| Formula | Case | Theory | Remark | Result |
|---|---|---|---|---|
| free-standing HfO2 slab (parent phase: polar orthorhombic Pca21, orientation: (100), cation layers: 8) | uncapped clean surfaces, c-axis polar | HSE06 on r2SCAN+rVV10 geometries | not checked against measurements; the k-mesh can miss a band edge | EA (bulk band edge, mean of both faces) 2.64 eV |
| unsupported 5-cation-layer ZrO2 (111) slab cleaved from the cubic Fm-3m phase | at -1.5% biaxial strain, bare, held to its symmetry | r2SCAN+rVV10 | not checked against measurements; keeps its phase only while its symmetry is held; the k-mesh can miss a band edge | EA (bulk band edge, mean of both faces) 3.41 eV |
| unsupported ultrathin film of rutile-phase TiO2 (P42/mnm) consisting of 10 cation planes parallel to (001) | 1:1 replacement of oxygen by NH, 4 per side in a 84 Å² (2×2) cell | one-shot HSE06 on r2SCAN+rVV10 orbitals and geometries | not checked against measurements; sensitive to the arrangement of H; one-shot gaps come out too wide in this compound; the k-mesh can miss a band edge | electron affinity averaged over both surfaces 2.50 eV; calculated VBM–CBM gap (counting any surface states) 3.61 eV |
| free-standing Hf0.5Zr0.5O2 slab (parent phase: polar orthorhombic Pca21, orientation: (111), cation layers: 2) | c-axis polarization, alternating hafnium and zirconium planes, uncovered surfaces | one-shot HSE06 on r2SCAN+rVV10 orbitals and geometries | not checked against measurements; the k-mesh can miss a band edge | electron affinity χ of the positively poled surface, referenced to the bulk conduction band minimum 1.83 eV; Eea relative to the bulk conduction-band edge (negatively polarised face) 2.59 eV |